Calculated properties

Task: estimate the r2SCAN result for heavily tantalum-doped β-Ga2O3 (C2/m) with dopants occupying 8.33% of the gallium sites (3.2×10²¹ atoms/cm³) (dopants neutral and periodically repeated, 6-fold coordinated by O, cell held at the undoped r2SCAN lattice, Wyckoff site symmetry m) (remark: not checked against measurements).
Answer: mean normal strain (εxx + εyy + εzz)/3 on freeing the cell 1.243 %, strain along the a lattice vector with the cell unconstrained 0.957 %, relative change in the b lattice constant if the cell were allowed to relax 1.813 %, fractional change in the ab-layer spacing upon cell relaxation 0.961 %, (Δa/a)/N_dopant 3.92 Å³ and calculated strain-induced band-gap shift (dopant lattice strain only) -0.293 eV

Q: What does r2SCAN give for InN (hexagonal, P63mc) with 6.25% Ge occupancy on the In site (2.0×10²¹ cm⁻³) (periodic dopants in the neutral charge state, lattice vectors of the r2SCAN-relaxed undoped host) (remark: not checked against measurements)?
A: The mean normal strain (εxx + εyy + εzz)/3 on freeing the cell is -0.476 %, the strain along the c axis if the cell were allowed to relax is -0.328 %, the strain normal to the c axis if the cell were allowed to relax is -0.551 % and the (Δa/a)/N_dopant is -2.38 Å³.

Task: estimate the r2SCAN result for GaSb (F-43m) with Si on 6.25% of the Sb sites (1.1×10²¹ cm⁻³) (periodic array of neutral dopants, at the undoped r2SCAN+rVV10 lattice).
Answer: mean normal strain (εxx + εyy + εzz)/3 on freeing the cell -0.592 % and (Δa/a)/N_dopant -5.39 Å³

Q: What does r2SCAN give for AlN (hexagonal, P63mc) with 2.78% Se occupancy on the N site (1.3×10²¹ cm⁻³) (periodic array of neutral dopants, at the undoped r2SCAN lattice, site symmetry m) (remark: not checked against measurements)?
A: The mean normal strain (εxx + εyy + εzz)/3 on freeing the cell is 0.812 %, the strain along the c axis if the cell were allowed to relax is 1.019 %, the strain normal to the c axis if the cell were allowed to relax is 0.708 %, the (Δa/a)/N_dopant is 6.08 Å³ and the calculated strain-induced band-gap shift (dopant lattice strain only) is -0.207 eV.

Task: estimate the r2SCAN+rVV10 result for Mn-doped 2H-MoSe2 (P63/mmc) with 4.17% of Mo sites substituted (6.7×10²⁰ cm⁻³) (bulk layered crystal, periodic array of neutral dopants, at the undoped r2SCAN+rVV10 lattice, site symmetry mm2) (remark: not checked against measurements; another form is close in energy, and other methods may prefer it).
Answer: mean normal strain (εxx + εyy + εzz)/3 on freeing the cell -0.014 %, strain along the c axis if the cell were allowed to relax -0.161 %, strain normal to the c axis if the cell were allowed to relax 0.060 %, (Δa/a)/N_dopant -0.20 Å³ and calculated strain-induced band-gap shift (dopant lattice strain only) -0.009 eV

Task: estimate the r2SCAN result for GaSb (F-43m) with Tl on 3.12% of the Ga sites (5.5×10²⁰ cm⁻³) (periodic array of neutral dopants, at the undoped r2SCAN+rVV10 lattice).
Answer: mean normal strain (εxx + εyy + εzz)/3 on freeing the cell 0.264 % and (Δa/a)/N_dopant 4.80 Å³

Task: estimate the r2SCAN result for AlN (hexagonal, P63mc) with 6.25% Se occupancy on the N site (3.0×10²¹ cm⁻³) (periodic dopants in the neutral charge state, lattice vectors of the r2SCAN-relaxed undoped host) (remark: not checked against measurements; the structure may be peculiar to so small a cell).
Answer: mean normal strain (εxx + εyy + εzz)/3 on freeing the cell 1.843 %, strain along the c axis if the cell were allowed to relax 2.213 %, strain normal to the c axis if the cell were allowed to relax 1.658 %, (Δa/a)/N_dopant 6.14 Å³ and calculated strain-induced band-gap shift (dopant lattice strain only) -0.477 eV

Task: estimate the r2SCAN result for F-43m BP with [Te_P] = 2.7×10²¹ cm⁻³ (6.25% of P sites) (periodic dopants in the neutral charge state, lattice vectors of the r2SCAN-relaxed undoped host) (remark: not checked against measurements).
Answer: mean normal strain (εxx + εyy + εzz)/3 on freeing the cell 0.974 %, (Δa/a)/N_dopant 3.64 Å³ and calculated strain-induced band-gap shift (dopant lattice strain only) 0.040 eV

Task: estimate the r2SCAN result for anatase TiO2:Ta (I41/amd) with Ta_Ti on 3.12% of Ti sites, 9.1×10²⁰ cm⁻³ (periodic dopants in the neutral charge state, lattice vectors of the r2SCAN-relaxed undoped host) (remark: not checked against measurements).
Answer: mean normal strain (εxx + εyy + εzz)/3 on freeing the cell 0.144 %, strain along the c axis if the cell were allowed to relax -0.073 %, strain normal to the c axis if the cell were allowed to relax 0.253 %, (Δa/a)/N_dopant 1.58 Å³ and calculated strain-induced band-gap shift (dopant lattice strain only) -0.018 eV

Q: What does r2SCAN give for F-43m BAs with [Te_As] = 1.1×10²¹ cm⁻³ (3.12% of As sites) (periodic dopants in the neutral charge state, lattice vectors of the r2SCAN-relaxed undoped host) (remark: not checked against measurements)?
A: The mean normal strain (εxx + εyy + εzz)/3 on freeing the cell is 0.319 %, the (Δa/a)/N_dopant is 2.80 Å³ and the calculated strain-induced band-gap shift (dopant lattice strain only) is 0.010 eV.

Task: estimate the r2SCAN result for rutile GeO2 (P42/mnm) with Ti on 2.08% of the Ge sites (7.5×10²⁰ cm⁻³) (periodic array of neutral dopants, at the undoped r2SCAN lattice) (remark: not checked against measurements).
Answer: mean normal strain (εxx + εyy + εzz)/3 on freeing the cell 0.090 %, strain along the c axis if the cell were allowed to relax 0.084 %, strain normal to the c axis if the cell were allowed to relax 0.094 %, (Δa/a)/N_dopant 1.21 Å³ and calculated strain-induced band-gap shift (dopant lattice strain only) -0.037 eV

Q: What does r2SCAN give for anatase TiO2:Ce (I41/amd) with Ce_Ti on 1.56% of Ti sites, 4.6×10²⁰ cm⁻³ (periodic dopants in the neutral charge state, lattice vectors of the r2SCAN-relaxed undoped host) (remark: not checked against measurements)?
A: The mean normal strain (εxx + εyy + εzz)/3 on freeing the cell is 0.272 %, the strain along the c axis if the cell were allowed to relax is 0.479 %, the strain normal to the c axis if the cell were allowed to relax is 0.168 %, the (Δa/a)/N_dopant is 5.95 Å³ and the calculated strain-induced band-gap shift (dopant lattice strain only) is 0.002 eV.

Q: What does r2SCAN give for cadmium-doped c-BN (F-43m) (Cd on 1.56% of B sites, 1.3×10²¹ Cd atoms per cm³) (periodic dopants in the neutral charge state, lattice vectors of the r2SCAN-relaxed undoped host) (remark: not checked against measurements)?
A: The mean normal strain (εxx + εyy + εzz)/3 on freeing the cell is 0.697 %, the (Δa/a)/N_dopant is 5.25 Å³ and the calculated strain-induced band-gap shift (dopant lattice strain only) is -0.027 eV.

Task: estimate the r2SCAN result for Hf-doped α-Ga2O3 (R-3c) with 3.12% of the Ga sites substituted (1.3×10²¹ cm⁻³) (periodic dopants in the neutral charge state, lattice vectors of the r2SCAN-relaxed undoped host) (remark: not checked against measurements).
Answer: mean normal strain (εxx + εyy + εzz)/3 on freeing the cell 0.574 %, strain along the c axis if the cell were allowed to relax 0.566 %, strain normal to the c axis if the cell were allowed to relax 0.579 %, (Δa/a)/N_dopant 4.43 Å³ and calculated strain-induced band-gap shift (dopant lattice strain only) -0.193 eV

Task: estimate the r2SCAN result for MgZnO2 (Pmc21) with Ce on 6.25% of the Zn sites (1.3×10²¹ cm⁻³) (ordered alloy, periodic array of neutral dopants, at the undoped r2SCAN lattice) (remark: not checked against measurements).
Answer: mean normal strain (εxx + εyy + εzz)/3 on freeing the cell 0.789 %, strain along the a lattice vector with the cell unconstrained 0.678 %, relative change in the b lattice constant if the cell were allowed to relax 1.103 %, strain along the c axis if the cell were allowed to relax 0.586 %, (Δa/a)/N_dopant 5.96 Å³ and calculated strain-induced band-gap shift (dopant lattice strain only) -0.076 eV

Task: estimate the r2SCAN result for rutile GeO2 (P42/mnm) with Sn on 2.08% of the Ge sites (7.5×10²⁰ cm⁻³) (periodic array of neutral dopants, at the undoped r2SCAN lattice) (remark: not checked against measurements).
Answer: mean normal strain (εxx + εyy + εzz)/3 on freeing the cell 0.206 %, strain along the c axis if the cell were allowed to relax 0.251 %, strain normal to the c axis if the cell were allowed to relax 0.184 %, (Δa/a)/N_dopant 2.76 Å³ and calculated strain-induced band-gap shift (dopant lattice strain only) -0.088 eV

Q: What does r2SCAN give for heavily doped SiGe (F-43m) with 1.56% substitution of Si by Cd ([Cd] = 3.7×10²⁰ cm⁻³) (periodically doped ordered alloy, neutral impurities, r2SCAN cell parameters from before doping) (remark: not checked against measurements)?
A: The mean normal strain (εxx + εyy + εzz)/3 on freeing the cell is 0.128 %, the (Δa/a)/N_dopant is 3.49 Å³ and the calculated strain-induced band-gap shift (dopant lattice strain only) is 0.006 eV.

Task: estimate the r2SCAN result for AlP (F-43m) with Ge on 1.56% of the Al sites (3.8×10²⁰ cm⁻³) (periodic array of neutral dopants, at the undoped r2SCAN lattice) (remark: not checked against measurements).
Answer: mean normal strain (εxx + εyy + εzz)/3 on freeing the cell -0.016 %, (Δa/a)/N_dopant -0.41 Å³ and calculated strain-induced band-gap shift (dopant lattice strain only) -0.001 eV

Task: estimate the r2SCAN result for diamond (space group Fd-3m) doped with 3.12 at.% substitutional tellurium on carbon sites (5.5×10²¹ atoms/cm³) (periodic impurity array (q = 0), undoped r2SCAN latt. params., site sym. 3m) (remark: another form is close in energy, and other methods may prefer it).
Answer: mean normal strain (εxx + εyy + εzz)/3 on freeing the cell 3.598 % and (Δa/a)/N_dopant 6.49 Å³

Q: What does r2SCAN give for diamond (space group Fd-3m) doped with 3.12 at.% substitutional bismuth on carbon sites (5.5×10²¹ atoms/cm³) (periodic dopants in the neutral charge state, lattice vectors of the r2SCAN-relaxed undoped host)?
A: The mean normal strain (εxx + εyy + εzz)/3 on freeing the cell is 3.961 % and the (Δa/a)/N_dopant is 7.15 Å³.